Mg8Al3 (P-1) by r²SCAN → elastic constant C24 -5.0 GPa, elastic constant C25 -4.0 GPa, elastic constant C26 1.3 GPa, elastic constant C34 -2.1 GPa, elastic constant C35 1.5 GPa, elastic constant C36 0.5 GPa
La6Ge2SiSe3 (C2/m) by r2SCAN+rVV10 → elastic constant C11 139 GPa, elastic constant C12 23.3 GPa, elastic constant C13 24.4 GPa, elastic constant C22 108 GPa, elastic constant C23 58.2 GPa, elastic constant C33 105 GPa
CaAl2As2O7 (R32) by r²SCAN → elastic constant C11 154 GPa, elastic constant C12 74.5 GPa, elastic constant C13 29.9 GPa, elastic constant C33 120 GPa, elastic constant C44 16.2 GPa, elastic constant C14 4.2 GPa
LiEu4B3N6 (Im-3m) by r²SCAN → elastic constant C11 135 GPa, elastic constant C12 56.0 GPa, elastic constant C44 44.0 GPa
Y3Ga4Si2 (C2/m) by r²SCAN → elastic constant C11 166 GPa, elastic constant C12 54.1 GPa, elastic constant C13 37.7 GPa, elastic constant C22 201 GPa, elastic constant C23 55.6 GPa, elastic constant C33 179 GPa
Pd3Pt4Al2 (C2/m) by r²SCAN → elastic constant C44 90.5 GPa, elastic constant C55 47.5 GPa, elastic constant C66 79.1 GPa, elastic constant C15 21.5 GPa, elastic constant C25 10.6 GPa, elastic constant C35 -30.9 GPa
Sr3Pd7Au2 (R-3m) by r²SCAN → elastic constant C11 151 GPa, elastic constant C12 78.5 GPa, elastic constant C13 68.8 GPa, elastic constant C33 178 GPa, elastic constant C44 33.8 GPa, elastic constant C14 8.1 GPa
Y2Pd3PtGa4 (P-4m2) by r²SCAN (remark: elastically unstable) → elastic constant C11 119 GPa, elastic constant C12 128 GPa, elastic constant C13 118 GPa, elastic constant C33 153 GPa, elastic constant C44 44.4 GPa, elastic constant C66 35.3 GPa